First-principles data

## Rb2CoNi2S4 [Fmmm], neutral Co vacancy, 36-atom cell
r2SCAN+rVV10 results
theoretical widest gap near the Fermi level: 0.285 eV
theoretical gap between filled and empty levels: 0.000 eV

## orthorhombic LiScTi2O6 [Pmc21], neutral O monovacancy (V_O) (next to 1 Li and 2 Ti), 40-site supercell, all Δμ = 0 relative to the elemental phases
DFT-HSE06 results
defect formation energy: 6.0 eV